1. HfZr2N2O3 (space group Cm), neutral N vacancy (site 3 of 4), 32-atom cell, from the pure elements: HSE06 (remark: doubtful: it includes the strain energy of another functional's geometry) defect formation energy 4.70 eV
2. Pb5SnS3Se3 (space group Pm), neutral Sn-on-Se antisite (site 3 of 3), 24-atom cell, from the pure elements: PET-OMAD-S (machine-learned potential) defect formation energy 2.16 eV
3. rhombohedral Sc₂Hf₂Zr (space group R-3m, #166), point defect Hfᵢ⁰, 35-atom cell, μi = μi(pure element): vdW-DF2 (remark: doubtful: it includes the strain energy of another functional's geometry) defect formation energy 3.00 eV
4. monoclinic La₂TaNbO₈ (space group C2, #5), point defect V_{O}⁰ (site 2 of 4), 24-atom cell, μi = μi(pure element): PBEsol defect formation energy 5.82 eV
5. Si4Ge3Sn (space group Amm2), neutral Si vacancy (next to 4 Si), 32-atom cell, from the pure elements: GAM (remark: doubtful: it includes the strain energy of another functional's geometry) defect formation energy 0.88 eV
6. Li3BiO4 (space group P2/c), neutral Li vacancy (site 2 of 3), 32-atom cell, from the pure elements: PBEsol defect formation energy 4.91 eV
7. monoclinic Al₈As₇Sb (space group Cm, #8), point defect Alᵢ⁰, 48-atom cell, μi = μi(pure element): AM05 (remark: doubtful: it includes the strain energy of another functional's geometry) defect formation energy 2.70 eV
8. Sn2Ge2SSe7 (space group P3m1), neutral Ge-on-Se antisite (site 1 of 7), 36-atom cell, from the pure elements: rev-vdW-DF2 (remark: doubtful: a label or description may not fit the structure that was computed) defect formation energy 0.07 eV
9. tetragonal TiMo₇ (space group P4/mmm, #123), point defect V_{Mo}⁰ (site 4 of 4), 32-atom supercell, Ti-rich conditions: r²SCAN defect formation energy 3.51 eV
10. rhombohedral Nb₃W₄ (space group R3, #146), point defect W_{Nb}⁰, 35-atom supercell, Nb-rich conditions: PBEsol defect formation energy 0.02 eV
11. orthorhombic In₃PAsSb (space group Pmm2, #25), point defect As_{P}⁰ (site 2 of 2), 24-atom cell, μi = μi(pure element): PBEsol defect formation energy -0.04 eV
12. tetragonal Sc₃Pd₁₂Al (space group P4/mmm, #123), point defect Al_{Pd}⁰ (site 1 of 5), 32-atom cell, μi = μi(pure element): SOGGA (remark: doubtful: it includes the strain energy of another functional's geometry) defect formation energy -0.97 eV
13. Ga4PAs2Sb (space group P-4m2), neutral Sb vacancy, 32-atom cell, from the pure elements: SevenNet-0 (machine-learned potential) defect formation energy 1.84 eV
14. orthorhombic CrNiGe (space group Cmcm, #63), point defect Oᵢ⁰, 24-atom cell, μi = μi(pure element): HSE06 (remark: doubtful: it includes the strain energy of another functional's geometry) defect formation energy 1.17 eV
15. orthorhombic Hf₃InN (space group Cmcm, #63), point defect V_{Hf}⁰ (15-fold site), 30-atom cell, μi = μi(pure element): HSE06 (remark: doubtful: it includes the strain energy of another functional's geometry) defect formation energy 3.07 eV
16. MgTiIrRh (space group F-43m), neutral Ir-on-Mg antisite, 32-atom cell, from the pure elements: HSE06 (remark: doubtful: it includes the strain energy of another functional's geometry) defect formation energy 2.98 eV
17. Sc2Al3N5 (space group Imm2), neutral Sc vacancy, 50-atom cell, from the pure elements: PBEsol (remark: doubtful) defect formation energy 9.41 eV
18. monoclinic La₃Pt₄Zn₄ (space group C2/m, #12), point defect La_{Pt}⁰ (next to 2 Zn), 33-atom cell, μi = μi(pure element): HSE06 (remark: doubtful: it includes the strain energy of another functional's geometry) defect formation energy 3.58 eV
19. Pt3GaO8 (space group R-3m), neutral Ga-on-Pt antisite, 24-atom cell, from the pure elements: optB88-vdW (remark: doubtful: it includes the strain energy of another functional's geometry) defect formation energy -2.42 eV
20. rhombohedral Ti₂Fe₃Ge₂ (space group R3m, #160), point defect V_{Ge}⁰ (11-fold site), 28-atom cell, μi = μi(pure element): PBEsol defect formation energy 4.90 eV
21. tetragonal WRu₂Ni (space group P4/mmm, #123), point defect Ni_{W}⁰, 32-atom cell, μi = μi(pure element): HSE06 (remark: doubtful: it includes the strain energy of another functional's geometry) defect formation energy 1.73 eV
22. tetragonal Zn₂SiGeP₄ (space group I-4, #82), point defect Zn_{Ge}⁰, 40-atom cell, μi = μi(pure element): r²SCAN+rVV10+SOC (remark: doubtful: it includes the strain energy of another functional's geometry) defect formation energy 1.35 eV
23. orthorhombic Cr₂WMoC₄ (space group Pmm2, #25), point defect V_{Cr}⁰ (site 1 of 2), 32-atom cell, μi = μi(pure element): SevenNet-0 (machine-learned potential) defect formation energy 3.40 eV
24. trigonal BeCdSSe (space group P3m1, #156), point defect V_{Be}⁰, 36-atom cell, μi = μi(pure element): MS-PBEl (remark: doubtful: it includes the strain energy of another functional's geometry) defect formation energy 1.97 eV
25. Zr2Ti2VN5 (space group R-3m), neutral Ti vacancy, 40-atom cell, from the pure elements: SG4 (remark: doubtful: it includes the strain energy of another functional's geometry) defect formation energy 3.83 eV
26. monoclinic Mg₃Cd₂HgS₆ (space group Cm, #8), point defect V_{Cd}⁰ (site 2 of 2), 36-atom cell, μi = μi(pure element): LDA (remark: doubtful: it includes the strain energy of another functional's geometry) defect formation energy 4.47 eV
27. IrPdCuGa (space group F-43m), neutral Cu-on-Ga antisite, 32-atom cell, from the pure elements: PET-OMat-S (machine-learned potential) defect formation energy 1.64 eV
28. Hf4ZrSTe9, neutral Te vacancy (site 7 of 9) in a sheet, 30-atom cell, from the pure elements: PBEsol defect formation energy 2.57 eV
29. TlCr5Se8 (space group C2/m), neutral Tl interstitial, 28-atom cell, from the pure elements: r²SCAN defect formation energy 0.97 eV
30. Nb3VN4 (space group P3m1), neutral Nb vacancy (site 3 of 3), 32-atom cell, from the pure elements: SevenNet-0 (machine-learned potential) defect formation energy 2.09 eV
31. tetragonal NiHfP₂ (space group P4/nmm, #129), point defect Pᵢ⁰, 32-atom cell, μi = μi(pure element): PET-OMat-S (machine-learned potential) defect formation energy 3.93 eV
32. monoclinic SnSi₁₀C (space group Pm, #6), point defect V_{Si}⁰ (site 7 of 10), 48-atom cell, μi = μi(pure element): MACE-MPA-0 (machine-learned potential) defect formation energy 2.25 eV